First-principles data

compound & symmetry & case & theory & remark & defect formation energy [eV] \\
\hline
γ-MgH$_2$ & Pbcn, no. 60 & neutral v$_{\mathrm{H}}$ center, in the hydrogen-rich limit, using a cell of 24 atoms & PBEsol & doubtful: it includes the strain energy of another functional's geometry & 1.57 \\